Simulation summary

At the r²SCAN level, SrCO3 [R3m] (-2.25% biaxial strain in the (11-20) plane) shows an energy relative to the unstrained cell of 5.697 meV/atom and a mean in-plane stress, positive in tension of -2.909 GPa.
At the PBEsol+D3 level, Al$_{2}$BAs$_{3}$ [Imm2, no. 44] (-0.5% biaxial strain parallel to (100)) shows an energy relative to the unstrained cell of 0.696 meV/atom and a mean in-plane stress, positive in tension of -1.087 GPa.
According to HSE, KRbCdFCl3 [Imm2] has a volume of 27.3 Å³ per atom.
At the r²SCAN level, Li$_{2}$MgTiSe$_{4}$ [P2/m, no. 10] (at the lattice parameters of Li$_{2}$MgZrSe$_{4}$) shows a lowest optical phonon at the zone centre (negative if imaginary) of -130.3 cm⁻¹.
At the r²SCAN level, HfIr$_{2}$Ga [I4/mmm, no. 139] (remark: without LO-TO splitting) shows a highest zone-center phonon frequency of 197 cm⁻¹.
At the DFT-LDA level, LaCdGa2Al [I-4m2] shows a density of states within about 0.2 eV of the Fermi level of 0.414 states/eV per atom.
According to r2SCAN+D3(BJ), Ca$_{3}$S$_{2}$Se [Immm, no. 71] has a hole mass (harmonic mean over directions) of 0.535 m_e.
At the r²SCAN level, Ti$_{3}$Mo$_{3}$AgCu [R3, no. 146] shows a calculated band gap of 0.00 eV.
At the vdW-DF3-opt2 level, HgPb$_{2}$I$_{4}$ [C2/m, no. 12] shows a mean electron effective mass of 0.31 electron masses.
According to GGA-PBEsol, HfNb$_{3}$Ga$_{2}$N$_{2}$ [P3m1, no. 156] has a density of states within about 0.2 eV of the Fermi level of 0.513 states/eV per atom, a shear modulus (Hill average) of 91.08 GPa, a Young's modulus (Hill average) of 233.9 GPa, an elastic constant C11 of 271.2 GPa, an elastic constant C12 of 94.02 GPa and an elastic constant C13 of 159.6 GPa.
At the SG4 level, LaCuSnS$_{3}$ [P2$_{1}$/m, no. 11] shows a calculated smallest direct gap of 1.490 eV.
At the HSE level, Al$_{2}$PAs [R3m, no. 160] (at the lattice parameters of Ga$_{2}$PAs) shows a calculated band gap of 2.05 eV.